crystal, symmetry, functional, remark, result
In₂Pt₉Ta, P4/mmm, r²SCAN, -, states at the Fermi level per eV per atom of its element (Ta 5d) 0.089; states at the Fermi level per eV per atom of its element (Pt 5d) 0.45; states at the Fermi level per eV per atom of its element (In 5s) 0.032; states at the Fermi level per eV per atom of its element (In 5p) 0.078
Ga₂La₈Sn, C2/m, r²SCAN, -, interband ε2 (0.5 eV) 85; interband ε2 (0.75 eV) 59; interband ε2 (1 eV) 47; interband ε2 (1.25 eV) 39; interband ε2 (1.5 eV) 34; interband ε2 (2 eV) 23
BrCl₂Cu₂Rb, P2₁/m, r2SCAN+rVV10, -, mean Bader charge (Rb) 0.87 e; mean Bader charge (Cu) 0.53 e; mean Bader charge (Br) -0.53 e; mean Bader charge (Cl) -0.70 e
C₈H₈O₃S, P2₁/c, r2SCAN+rVV10 shifted to the HSE06 gap, -, refractive index at 589 nm (along b) 1.66; refractive index at 589 nm (at 44° from a) 1.84; refractive index at 589 nm (at 43° from c) 1.91
C8H12CuN4O6V2, P21/c, r2SCAN+rVV10, -, quadrupole coupling size (V) 4.62 MHz; highest NQR line (V) 0.984 MHz
Ca6Zn2Al, Immm, r²SCAN, -, shear modulus 15.4 GPa; Young's modulus 38.9 GPa; Poisson ratio 0.27; density 2.38 g/cm³; hydrostatic bulk modulus 28.0 GPa; universal anisotropy index 0.17
Co₃H₂O₁₀RaV₂, R3̄m, r2SCAN+U, -, electron density of states mass 3.2 m_e; effective density of conduction states at 300 K 1.4e+20 per cm³; distance to the next conduction band of its spin 0.00 eV; distance to the conduction bottom of the other spin 0.09 eV; hole mass 2.0 m_e; hole density of states mass 2.1 m_e
Mg₄PdPtSi₂, P6̄m2, r²SCAN, "metallic, and in good metals electrons carry most of the heat", bulk over shear modulus 1.60; longitudinal sound speed 5.71 km/s; transverse sound speed 3.33 km/s; mean sound speed 3.69 km/s; Debye temperature 428 K; minimum lattice thermal conductivity 1.0 W/(m K)
CuN₄Pu₂Sr, Cmcm, r²SCAN, -, formation energy -1.08 eV per atom
CuNdSn, P6₃mc, r²SCAN, -, mean Bader basin volume (Nd) 20.9 Å³; mean Bader basin volume (Cu) 19.0 Å³; mean Bader basin volume (Sn) 29.8 Å³
Na₄O₄Pu, C2/m, r²SCAN, -, electron mass (at 19° from c) 0.85 m_e; electron mass (along b) 0.93 m_e; electron mass (at 19° from the normal to the bc plane) 1.1 m_e
BrCl₂V, P1̄, r2SCAN+U+rVV10, -, volume 25.5 Å³ per atom
InMg₃Sc₄, I4/mmm, r²SCAN, -, calculated band gap 0.00 eV
Cl₅Cs₂ITc, I4mm, r2SCAN+rVV10, -, mean Bader charge (Cs) 0.87 e; mean Bader charge (Tc) 1.61 e; mean Bader charge (I) -0.38 e; mean Bader charge (Cl) -0.59 e
Ag₄BaMg₈, I4/mmm, r²SCAN, -, permittivity at 633 nm (ε1) -14; permittivity at 633 nm (ε2) 9.8
RaBe2P2, I4/mmm, r²SCAN, -, distance to the next valence band 0.00 eV